Computed values

Within DFT (r2SCAN), monoclinic YCsP2O7 in P21/c is found to have a m_e* (3° from [10−1]) of 0.49 m0, a m_e* along b of 0.52 m0 and a m_e* (4° from [101]) of 0.56 m0. hexagonal AgLa3GeTe7 in P63 was studied in r2SCAN+rVV10, where its m_e* (∥ ab) equals 0.49 m0 and its c-axis electron effective mass equals 0.30 m0.